First-principles data

Crystal  Space group  Case  Theory  Remark  Result
Se1 Te1 V1  -  free-standing 2D crystal  DFT-PBE  -  valence band maximum below the vacuum level 5.23 eV
Ce3 Cl3 O6 Ta1  P63/m, no. 176  ε_biax = +0.8% in the (0001) plane  DFT-PBEsol  -  total magnetic moment per atom 0.15 μB per atom
chromium phosphide (Cr3P)  I-4, no. 82  (001)-plane biaxial strain: +1.5%, cell clamped out of plane  DFT-PBE  doubtful  E_strain 8.906 meV/atom; direction-averaged in-plane stress σip (positive for tension) 7.809 GPa
Ag-Cu-In compound Ag3Cu2In  P-6m2, no. 187  -  DFT (LDA)  doubtful  DOS within ~0.2 eV of EF 0.255 states/eV per atom
niobium sulfide (Nb2S5)  I4/mmm, no. 139  -  PET-MAD-S 1.6 (machine-learned potential)  -  formation energy -0.60 eV atom⁻¹
tin silicide (SnSi3)  P3m1, no. 156  -  DFT-PBEsol  -  cell volume per atom 23.3 Å³ per atom
manganese cobalt aluminum silicide (MnCoAlSi)  F-43m, no. 216  +1.5% strain along the [111] axis, no transverse cell relaxation  vdW-DF-C09  doubtful  DOS within ~0.2 eV of EF 0.758 states/eV per atom
As1 Ga1 In2 Sb2  Pm, no. 6  -  DFT (LDA)  doubtful: it includes the strain energy of another functional's geometry  formation energy -0.10 eV atom⁻¹